Computed values

When a neutral vacancy on the Se sublattice (VSe) (site 2 of 2) in monoclinic Sc2Se3 [C2/c] (calculated in a cell of 30 atoms) is calculated with DFT-LDA (remark: doubtful: the moment doesn't fit the electron count, so bands are partly filled on this k-mesh), the M_tot per cell is 0.892 μB and the maximum atom-resolved spin moment is 0.245 μB.
When Cd substituting for In in InGaF6 [R-3] (1 in 4) is calculated with GAM, the M_tot per cell is 1 μB and the maximum atom-resolved spin moment is 0.108 μB.
When a neutral vacancy on the S sublattice (VS) in trigonal Hf2Zr2SSe7 [P3m1] (calculated in a cell of 48 atoms) is calculated with r2SCAN+rVV10 (remark: doubtful: the moment doesn't fit the electron count, so bands are partly filled on this k-mesh), the M_tot per cell is 1.778 μB and the maximum atom-resolved spin moment is 0.238 μB.
When a neutral Ga vacancy (site 7 of 8) in a sheet of Ga4Te2SeS (32-atom cell) is calculated with PBEsol+D3 (remark: doubtful), the M_tot per cell is 0.333 μB and the maximum atom-resolved spin moment is 0.125 μB.
We ran DFT-LDA on a neutral H vacancy (site 2 of 2) in K4H2ClBr [P2/m] (32-atom cell) and found that its M_tot per cell is 1 μB and its maximum atom-resolved spin moment is 0.185 μB.
When a substitutional Ni impurity at the Pd site (NiPd) (site 2 of 4) in tetragonal LaY2Pd9 [P4/mmm] (1 out of 18) is calculated with r2SCAN meta-GGA (remark: doubtful), the M_tot per cell is 0.820 μB and the maximum atom-resolved spin moment is 0.722 μB.
We ran mBEEF on Na substituting for Ta in wolframite-type GaTaO4 [P2/c] (1 in 8) and found that its M_tot per cell is 2.003 μB and its maximum atom-resolved spin moment is 0.710 μB.
We ran DFT-LDA on a substitutional Pt impurity at the Ni site (PtNi) in rhombohedral PdNiF6 [R-3] (1 out of 4) and found that its M_tot per cell is 4 μB and its maximum atom-resolved spin moment is 1.551 μB.
We ran r2SCAN+rVV10 on Sc substituting for Ca (8-fold site) in Ca4NiO6 [R-3c] (12.5% Sc) and found that its M_tot per cell is 1 μB and its maximum atom-resolved spin moment is 0.832 μB.
When a neutral Sc vacancy in ScInGa2N4 [R-3m] (32-atom cell) is calculated with r2SCAN-L, the M_tot per cell is 3 μB and the maximum atom-resolved spin moment is 0.196 μB.
We ran r2SCAN meta-GGA on a neutral N interstitial in Sc5In3N8 [Fmm2] (48-atom cell) and found that its M_tot per cell is 1 μB and its maximum atom-resolved spin moment is 0.209 μB.
When a neutral vacancy on the Y sublattice (VY) (site 2 of 3) in trigonal La2Y3LuO9 [P3m1] (calculated in a cell of 45 atoms) is calculated with r2SCAN meta-GGA, the M_tot per cell is 3 μB and the maximum atom-resolved spin moment is 0.346 μB.